Computed values

DFT-HSE06 run on C on Hf's site near the interface of monoclinic HfO2(001) on amorphous SiO2, 0.4 Å into the monoclinic HfO2 from interface 2, at a site bonded to 7 O (remark: one site in one model; this method missed its lab check) finished: isotropic Hf-177 hyperfine coupling of the atom with the most spin (charge state -1) = 143.7 MHz
DFT-HSE06 run on oxygen vacancy with incorporated hydrogen near the interface between amorphous La₂O₃ and the amorphous HfO₂ beneath it, a-HfO₂ side of interface 1, d = 0.5 Å (remark: one site in one model; this method missed its lab check) finished: isotropic Hf-177 hyperfine coupling of the atom with the most spin (charge state 0) = 6.8 MHz